At the r2SCAN+rVV10 level, Al2S3 (space group R-3c) (remark: with most of the surface rearranged) shows a surface energy weighted by Wulff facet area fractions of 0.67 J/m^2, a proportion of the equilibrium particle surface occupied by the dominant facet type of 33 %, an equilibrium morphology flatness of 1.43, an equilibrium crystal shape (ECS) elongation of 1, a sphericity of the Wulff shape of 0.91 and a formation energy of a 5 nm nanoparticle of -1.146 eV per atom.

According to r2SCAN+rVV10, hexagonal CsTi$_{8}$Sb$_{9}$ (space group P$\bar{6}$m2, No. 187) has a surface energy weighted by Wulff facet area fractions of 0.80 J/m^2, a proportion of the equilibrium particle surface occupied by the dominant facet type of 51 %, an equilibrium morphology flatness of 2.02, an equilibrium crystal shape (ECS) elongation of 1 and a formation energy of a 5 nm nanoparticle of -0.383 eV per atom.

According to r2SCAN, trigonal SnB$_{6}$ (space group P3m1, No. 156) has a surface energy weighted by Wulff facet area fractions of 0.74 J/m^2, a proportion of the equilibrium particle surface occupied by the dominant facet type of 65 %, an equilibrium morphology flatness of 3.44, an equilibrium crystal shape (ECS) elongation of 1, a sphericity of the Wulff shape of 0.70 and a formation energy of a 5 nm nanoparticle of 0.169 eV per atom.

According to r2SCAN, cubic Ti$_{3}$Os$_{4}$Si (space group Im$\bar{3}$m, No. 229) has a surface energy weighted by Wulff facet area fractions of 3.07 J/m^2, an equilibrium morphology flatness of 1, an equilibrium crystal shape (ECS) elongation of 1, a sphericity of the Wulff shape of 0.96 and a formation energy of a 5 nm nanoparticle of -0.407 eV per atom.

At the r2SCAN level, hexagonal PbZnO$_{2}$ (space group P6$_{3}$mc, No. 186) shows a surface energy weighted by Wulff facet area fractions of 0.39 J/m^2, an equilibrium morphology flatness of 1 and a formation energy of a 5 nm nanoparticle of -1.334 eV per atom.

According to r2SCAN+rVV10, CsRbNi15In13Sb4 (space group R3m) has a surface energy weighted by Wulff facet area fractions of 0.32 J/m^2, a proportion of the equilibrium particle surface occupied by the dominant facet type of 81 %, an equilibrium morphology flatness of 7.82, an equilibrium crystal shape (ECS) elongation of 1, a sphericity of the Wulff shape of 0.50 and a formation energy of a 5 nm nanoparticle of -0.155 eV per atom.

According to r2SCAN, trigonal NaZr$_{2}$NS$_{2}$ (space group P$\bar{3}$m1, No. 164) has a surface energy weighted by Wulff facet area fractions of 0.72 J/m^2, a proportion of the equilibrium particle surface occupied by the dominant facet type of 87 %, an equilibrium morphology flatness of 1.07, an equilibrium crystal shape (ECS) elongation of 1, a sphericity of the Wulff shape of 0.84 and a formation energy of a 5 nm nanoparticle of -1.692 eV per atom.

At the r2SCAN+D4 level, monoclinic Ta$_{2}$Mo$_{3}$Te$_{10}$ (space group C2/m, No. 12) shows a surface energy weighted by Wulff facet area fractions of 0.31 J/m^2, a proportion of the equilibrium particle surface occupied by the dominant facet type of 59 %, an equilibrium morphology flatness of 3.34, an equilibrium crystal shape (ECS) elongation of 1, a sphericity of the Wulff shape of 0.72 and a formation energy of a 5 nm nanoparticle of -0.249 eV per atom.

According to r2SCAN, tetragonal Ta$_{2}$W$_{2}$As (space group P4mm, No. 99) has a surface energy weighted by Wulff facet area fractions of 0.64 J/m^2, a proportion of the equilibrium particle surface occupied by the dominant facet type of 81 %, an equilibrium morphology flatness of 8.38, an equilibrium crystal shape (ECS) elongation of 1 and a sphericity of the Wulff shape of 0.48.

At the r2SCAN level, monoclinic SrH$_{2}$Te$_{2}$O$_{8}$ (space group P2$_{1}$/c, No. 14) (remark: with most of the surface rearranged) shows a surface energy weighted by Wulff facet area fractions of 0.54 J/m^2, a proportion of the equilibrium particle surface occupied by the dominant facet type of 40 %, an equilibrium morphology flatness of 1.39, an equilibrium crystal shape (ECS) elongation of 1.56, a sphericity of the Wulff shape of 0.87 and a formation energy of a 5 nm nanoparticle of -1.388 eV per atom.

At the r2SCAN+rVV10 level, scheelite-type CaZnF$_{4}$ shows a surface energy weighted by Wulff facet area fractions of 0.75 J/m^2, a proportion of the equilibrium particle surface occupied by the dominant facet type of 38 %, an equilibrium morphology flatness of 1.05, an equilibrium crystal shape (ECS) elongation of 1, a sphericity of the Wulff shape of 0.94 and a formation energy of a 5 nm nanoparticle of -3.367 eV per atom.

According to r2SCAN, tetragonal CsOs$_{12}$Si$_{10}$As$_{2}$ (space group P4/mmm, No. 123) has a surface energy weighted by Wulff facet area fractions of 0.68 J/m^2, a proportion of the equilibrium particle surface occupied by the dominant facet type of 74 %, an equilibrium morphology flatness of 5.66, an equilibrium crystal shape (ECS) elongation of 1, a sphericity of the Wulff shape of 0.58 and a formation energy of a 5 nm nanoparticle of -0.163 eV per atom.

At the r2SCAN level, tetragonal Mn$_{4}$NiSb$_{2}$ (space group I4/mcm, No. 140) shows a surface energy weighted by Wulff facet area fractions of 0.77 J/m^2, a proportion of the equilibrium particle surface occupied by the dominant facet type of 64 %, an equilibrium morphology flatness of 1, an equilibrium crystal shape (ECS) elongation of 1.39, a sphericity of the Wulff shape of 0.86 and a formation energy of a 5 nm nanoparticle of -0.074 eV per atom.

At the r2SCAN level, triclinic Hf$_{6}$O$_{11}$F$_{2}$ (space group P$\bar{1}$, No. 2) shows a surface energy weighted by Wulff facet area fractions of 0.69 J/m^2, a proportion of the equilibrium particle surface occupied by the dominant facet type of 61 %, an equilibrium morphology flatness of 3.4, an equilibrium crystal shape (ECS) elongation of 1.1, a sphericity of the Wulff shape of 0.67 and a formation energy of a 5 nm nanoparticle of -3.711 eV per atom.

At the PBEsol level, orthorhombic ScPSe (space group Pnma, No. 62) shows a surface energy weighted by Wulff facet area fractions of 0.48 J/m^2, a proportion of the equilibrium particle surface occupied by the dominant facet type of 55 %, an equilibrium morphology flatness of 2.84, an equilibrium crystal shape (ECS) elongation of 1.01, a sphericity of the Wulff shape of 0.74 and a formation energy of a 5 nm nanoparticle of -1.265 eV per atom.

According to r2SCAN, orthorhombic dipotassium cyanurate (K$_{2}$C$_{3}$O$_{3}$N$_{3}$H) (space group Cmcm, No. 63) has a surface energy weighted by Wulff facet area fractions of 0.25 J/m^2, a proportion of the equilibrium particle surface occupied by the dominant facet type of 52 %, an equilibrium morphology flatness of 1.88, an equilibrium crystal shape (ECS) elongation of 1.03, a sphericity of the Wulff shape of 0.83 and a formation energy of a 5 nm nanoparticle of -0.996 eV per atom.

According to r2SCAN, monoclinic InGaO$_{3}$ has a surface energy weighted by Wulff facet area fractions of 0.95 J/m^2, a proportion of the equilibrium particle surface occupied by the dominant facet type of 47 %, an equilibrium morphology flatness of 1.92, an equilibrium crystal shape (ECS) elongation of 1.25, a sphericity of the Wulff shape of 0.81 and a formation energy of a 5 nm nanoparticle of -1.862 eV per atom.

According to r2SCAN, tetragonal MoNi$_{4}$Cu$_{2}$Tl (space group I$\bar{4}$m2, No. 119) has a surface energy weighted by Wulff facet area fractions of 0.82 J/m^2, a proportion of the equilibrium particle surface occupied by the dominant facet type of 68 %, an equilibrium morphology flatness of 4.38, an equilibrium crystal shape (ECS) elongation of 1, a sphericity of the Wulff shape of 0.66 and a formation energy of a 5 nm nanoparticle of 0.191 eV per atom.

According to r2SCAN, tetragonal Rh$_{2}$TlAs$_{2}$ (space group I4/mmm, No. 139) (face: (0 0 1)) has a surface energy weighted by Wulff facet area fractions of 0.38 J/m^2, a proportion of the equilibrium particle surface occupied by the dominant facet type of 68 %, an equilibrium morphology flatness of 5.14, an equilibrium crystal shape (ECS) elongation of 1, a sphericity of the Wulff shape of 0.62 and a formation energy of a 5 nm nanoparticle of -0.321 eV per atom.

According to r2SCAN+rVV10, tetragonal CsHf$_{10}$Te$_{4}$ (space group P4/mmm, No. 123) has a surface energy weighted by Wulff facet area fractions of 0.65 J/m^2, a proportion of the equilibrium particle surface occupied by the dominant facet type of 65 %, an equilibrium morphology flatness of 3.75, an equilibrium crystal shape (ECS) elongation of 1, a sphericity of the Wulff shape of 0.70 and a formation energy of a 5 nm nanoparticle of -0.335 eV per atom.

At the r2SCAN level, Sc4C2SbH2 (space group P63/mmc) shows a surface energy weighted by Wulff facet area fractions of 0.95 J/m^2, a proportion of the equilibrium particle surface occupied by the dominant facet type of 50 %, an equilibrium morphology flatness of 1.75, an equilibrium crystal shape (ECS) elongation of 1, a sphericity of the Wulff shape of 0.81 and a formation energy of a 5 nm nanoparticle of -0.686 eV per atom.

According to r2SCAN, rhombohedral In$_{2}$Zr$_{8}$N$_{9}$ (space group R$\bar{3}$m, No. 166) has a surface energy weighted by Wulff facet area fractions of 0.56 J/m^2, an equilibrium morphology flatness of 6, a sphericity of the Wulff shape of 0.56 and a formation energy of a 5 nm nanoparticle of -1.552 eV per atom.

According to r2SCAN+rVV10, monoclinic Na$_{4}$BC$_{11}$(BH$_{4}$)$_{2}$ (space group C2, No. 5) has a surface energy weighted by Wulff facet area fractions of 0.89 J/m^2, a proportion of the equilibrium particle surface occupied by the dominant facet type of 61 %, an equilibrium morphology flatness of 3.83, an equilibrium crystal shape (ECS) elongation of 1.04, a sphericity of the Wulff shape of 0.69 and a formation energy of a 5 nm nanoparticle of -0.115 eV per atom.

At the r2SCAN+rVV10 level, monoclinic tellurium dioxide (TeO$_{2}$) (space group C2/c, No. 15) (remark: with most of the surface rearranged) shows a surface energy weighted by Wulff facet area fractions of 0.43 J/m^2, a proportion of the equilibrium particle surface occupied by the dominant facet type of 26 %, an equilibrium morphology flatness of 1.07, an equilibrium crystal shape (ECS) elongation of 1.27, a sphericity of the Wulff shape of 0.92 and a formation energy of a 5 nm nanoparticle of -1.029 eV per atom.